r2SCAN + SOC predicts that trigonal LiTiTe₂ (space group P3̄m1) has a MCA constant of 0.21 MJ/m³ and an E_MCA of 0.12 meV per magnetic atom.
r2SCAN + SOC predicts that tetragonal Hf₂CrNi₉ (space group P4/mmm) has a MCA constant of -1.27 MJ/m³ and an E_MCA of -1.1 meV per magnetic atom.
r2SCAN + SOC gives Ti3Pd3Pt2 (space group Pmmm) a MCA constant of 0.33 MJ/m³ and an E_MCA of 0.084 meV per magnetic atom.
r2SCAN + SOC gives WCrCo2 (space group P4/mmm) a MCA constant of -0.45 MJ/m³ and an E_MCA of -0.13 meV per magnetic atom.
r2SCAN + SOC predicts that Ni4PtSn (space group P6/mmm) has a MCA constant of -1.34 MJ/m³ and an E_MCA of -0.16 meV per magnetic atom.
r2SCAN + SOC predicts that monoclinic NiVSe₄ (space group Cm) has a MCA constant of 0.20 MJ/m³ and an E_MCA of 0.15 meV per magnetic atom.
r2SCAN + SOC predicts that orthorhombic ZrMnNi (space group Imma) has a MCA constant of 0.28 MJ/m³, an E_MCA of 0.079 meV per magnetic atom, a magnetocrystalline anisotropy field μ₀H_A of 0.99 T, a κ (magnetic hardness) of 0.84 and a BH_max limit of 98 kJ/m³.
r2SCAN + SOC predicts that orthorhombic K₄EuP₂S₈ (space group Ibam) has a MCA constant of 0.017 MJ/m³ and an E_MCA of 0.041 meV per magnetic atom.